Simulation summary

intermetallic MgRhPdZn in F-43m, cubic was studied in r2SCAN, where its shear modulus equals 67.3 GPa, its Young modulus equals 175 GPa, its Poisson's ratio equals 0.30, its density ρ equals 8.74 g/cm³, its bulk modulus −V(∂P/∂V) equals 147 GPa and its universal elastic anisotropy (A_U) equals 0.45. Sr2PtCu3As4 (strontium platinum copper arsenide) in P-4m2, tetragonal was studied in r2SCAN, where its Fermi-level density of states g(E_F) in the presence of SOC equals 0.37 per eV per atom. FFeNbO3 in P21/m, monoclinic was studied in r²SCAN+U, where its average volume per atom equals 12 A^3/atom. Ti2Zn2Ga in Cmmm was studied in r2SCAN, where its reflectance at 450 nm equals 50 %, its reflectance at 550 nm equals 51 %, its reflectance at 633 nm equals 57 % and its reflectance at 650 nm equals 58 %. Within r2SCAN, Y2AgAu6 in C2/m is found to have an ε′(633 nm) of -3.8 and an ε″(633 nm) of 14. Within r2SCAN, MgNbB4 (magnesium niobium boride) in P6/mmm, hexagonal is found to have a V_zz(Mg) of 0.25 ×10²¹ V/m², a η_Q(Mg) of 0.00, an abs(C_Q) for Mg of 1.22 MHz, a highest Mg NQR frequency of 0.367 MHz, a V_zz(Nb) of 3.61 ×10²¹ V/m² and a η_Q(Nb) of 0.00. Within r2SCAN, CuBeGaSe3 in Cm is found to have a normalized first moment of the occupied Se 4p projected density of states about the VBM of -4.09 eV. C14 CeOs2 in P63/mmc, hexagonal was studied in r2SCAN, where its bare plasma frequency ω_pl equals 3.20 eV, its rms band velocity at the Fermi level equals 2.66 ×10⁵ m/s, its ρ_0 × λ equals 13.5 ×10⁻¹⁶ Ω m², its minimum unscreened plasma frequency equals 2.91 eV, its max. plasma freq. equals 3.73 eV and its product of bulk resistivity and mean free path (ρ_0λ) along the optimal axis equals 10.5 ×10⁻¹⁶ Ω m². Within r²SCAN+U, YZn3Mn4O12 (yttrium zinc manganese oxide) in Im-3, cubic is found to have a local magnetic moment on Mn of 2.91 Bohr magnetons. KMgCl3·6H2O in C2/c, monoclinic was studied in r²SCAN shifted to the HSE06 gap, where its direct absorption edge (α = 1 μm⁻¹) equals 6.82 eV, its calculated excess of the optical onset over the energy gap equals 0.06 eV, its direct absorption edge (α = 10 μm⁻¹) equals 7.38 eV, its direct absorption coefficient at 589 nm equals 0.00 per μm and its ideal solar cell efficiency for a 0.5 μm thick absorber with direct absorption only equals 0.0 %. Within r²SCAN+rVV10, niobium trisulfide (NbS3) in P21/m, monoclinic is found to have an absorptive part ε_2 of the interband dielectric function averaged from 800 to 2500 nm of 5.7. Ba4RhO (barium rhodium oxide) in P2/m, monoclinic was studied in r²SCAN+rVV10, where its Ba 5p electron count per atom (filled states) equals 5.9, its occupied Ba 5p band center relative to the Fermi level equals -14.12 eV, its Rh 4d electron count per atom (filled states) equals 9.0, its occupied Rh 4d band center relative to the Fermi level equals -2.09 eV, its O 2p electron count per atom (filled states) equals 5.3 and its occupied O 2p band center relative to the Fermi level equals -3.82 eV.